Calculated properties

With r2SCAN+rVV10, we obtain for a free-standing (101) film of 6 cation layers cut from tetragonal (P42/nmc) ZrO2 (indexed on a 3.6 × 3.6 × 5.2 Å cell, bare, doped with 2 Sm for Zr and 1 O vacancy per 45 Å² cell, dopants in the middle layers) (remark: not checked against measurements; the doped film is only metastable) a Sm substitution energy, bixbyite-structure Sm₂O₃ consumed and monoclinic ZrO₂ produced of -0.134 eV per Sm and a magnitude of the dopant-induced change in the vacuum potential step across the slab of 0.06 eV.